Sn3SiO8 (R-3), neutral Sn vacancy defect (VSn), 24 atoms per supercell, pure elements as reference
functional: MACE-MPA-0 (machine-learned potential)
energy of formation: 9.54 eV

BSbO4 (I-4), neutral interstitial Li atom (Li_i), 24 atoms per supercell, pure elements as reference
functional: r2SCAN
energy of formation: -2.76 eV

WMo3S4Se4 (Cm), neutral Se vacancy defect (VSe) (site 4 of 4), 24 atoms per supercell, pure elements as reference
functional: optB88-vdW
remark: doubtful: it includes the strain energy of another functional's geometry
energy of formation: 2.58 eV

Mg5ZnO6 (P31m), neutral Mg vacancy defect (VMg) (site 1 of 2), 36 atoms per supercell, pure elements as reference
functional: MACE-MPA-0+D3(BJ) (machine-learned potential)
energy of formation: 7.31 eV

InGaAlAs3 (Imm2), neutral Ga-on-In antisite, 30-atom cell, from the pure elements
functional: PBE
energy of formation: -0.23 eV

Sc2In2GaN5 (Cm), neutral N interstitial (N_i), 30 atoms per supercell, pure elements as reference
functional: r2SCAN
energy of formation: 2.89 eV

Sn2S2TeSe (P3m1), neutral Se vacancy defect (VSe) (site 2 of 2), 36 atoms per supercell, pure elements as reference
functional: LDA
remark: doubtful: it includes the strain energy of another functional's geometry
energy of formation: 1.32 eV

LiHg3 (P63/mmc), neutral Hg-on-Li antisite, 24-atom cell, Hg-rich
functional: r2SCAN+D3(BJ)
remark: doubtful: it includes the strain energy of another functional's geometry
energy of formation: 0.23 eV